{"compound": "cubic Heusler Mn3Ga", "method": "SevenNet-l3i5 (machine-learned potential)", "average volume per atom [Å³/atom]": 12.0}
{"compound": "MgZr2Pt4Zn", "space_group": "R-3m", "system": "ordered R-3m structure with 100% unlike-atom pairs", "method": "HSEsol", "density of states N(E) averaged over approximately EF ± 0.4 eV [states/eV per atom]": 0.430}
{"compound": "silica (SiO2)", "space_group": "P-3m1", "method": "N12", "calculated Eg [eV]": 6.65, "experimental value": "SiO2 (phase not stated): band gap = 9.0 eV (300 K)"}
{"compound": "Mo4Ru2NiAl9", "space_group": "P4mm", "method": "PET-OMat-S (machine-learned potential)", "lowest zone-center optical phonon frequency (negative if imaginary) [cm⁻¹]": -66.63}
{"compound": "BeAg2SnSe4", "space_group": "I-42m", "system": "biaxial ε∥ = +2%, (001) plane", "method": "HSE", "calculated Eg^dir [eV]": 0.665}
{"compound": "Cu3AsTe4", "space_group": "I-42m", "method": "GGA-PBEsol", "density of states N(E) averaged over approximately EF ± 0.2 eV [states/eV per atom]": 0.377}
{"compound": "Ga4Al4Se7S", "space_group": "P3m1", "system": "at p = 1.5 GPa", "method": "r2SCAN+D3(BJ)", "calculated Eg [eV]": 1.23}
{"compound": "Ni8N", "space_group": "Fm-3m", "system": "+1.5% strain applied along the [001] axis", "method": "HSE", "remark": "doubtful: the run may have ended in a false, metastable or unconverged electronic or spin state", "highest spin moment of any atom [μ_B]": 1.009}
{"compound": "Mg2Pt3Si", "space_group": "R-3m", "system": "in the Mg2Ni3Si lattice", "method": "rev-vdW-DF2", "density of states N(E) averaged over approximately EF ± 0.2 eV [states/eV per atom]": 0.253}
{"compound": "Pb5Zn2Se2Te5", "space_group": "R3m", "method": "r²SCAN", "calculated density [g/cc]": 7.377, "mean nearest-neighbour distance [Å]": 2.916, "a [Å]": 4.372, "unit cell dimension c [Å]": 80.08, "average Zn-site bond length (6 nearest neighbors) [Å]": 3.026}
{"compound": "CdGePAs", "space_group": "P1", "method": "r²SCAN", "calculated Eg [eV]": 0.60}
{"compound": "NpNi2Si2", "space_group": "I4/mmm", "system": "biaxial ε∥ = +1.5%, (110) plane", "method": "r²SCAN", "remark": "doubtful", "average volume per atom [Å³/atom]": 15.2}
{"compound": "In2Ga3Al3P8", "space_group": "P3m1", "method": "HSE", "ΔEf [eV atom⁻¹]": -0.51}
{"compound": "LuSc5Se4S4", "space_group": "P-1", "method": "r²SCAN", "average volume per atom [Å³/atom]": 21.8}
{"compound": "MgHgSn2As4", "space_group": "I-4", "method": "GGA-PBEsol", "calculated Eg [eV]": 0.00}
{"compound": "Hf2InTe4", "space_group": "P2/m", "system": "+3% uniaxial strain along [010]", "method": "HSE", "calculated Eg [eV]": 0.00}
{"compound": "CdZn4Se4Te", "space_group": "R3m", "system": "-1% biaxial strain in the (0001) plane", "method": "BEEF-vdW", "average volume per atom [Å³/atom]": 26.1}
{"compound": "Au8Zn3", "space_group": "C2/m", "method": "GGA-PBEsol", "bulk modulus [GPa]": 155}
{"compound": "MnFe3Pd3Ni", "space_group": "Pmm2", "method": "MS-PBEl", "total magnetic moment per atom [μB per atom]": 1.86}
{"compound": "BaMgCu2P2", "space_group": "P-3m1", "method": "r2SCAN+D3(BJ)", "remark": "doubtful: it includes the strain energy of another functional's geometry", "ΔEf [eV atom⁻¹]": -0.71}
{"compound": "Ta3W2Ru3", "space_group": "Imm2", "method": "PET-OMat-S (machine-learned potential)", "bulk modulus [GPa]": 246}
{"compound": "iridium diboride (IrB2)", "space_group": "Pmmn", "system": "at p = 5 GPa", "method": "GGA-PBEsol", "reflectivity at 589 nm [%]": 53.03, "refractive index at a wavelength of 589 nm": 2.212, "589 nm extinction coefficient": 2.919, "refractive index at a wavelength of 193 nm": 2.381, "193 nm extinction coefficient": 1.771}
{"compound": "La2RhCuGe4", "space_group": "Amm2", "method": "SevenNet-0 (machine-learned potential)", "ΔEf [eV atom⁻¹]": -0.78}
{"compound": "LiAcFeH6", "space_group": "P3m1", "method": "GGA-PBEsol", "electron effective mass [m₀]": 0.86}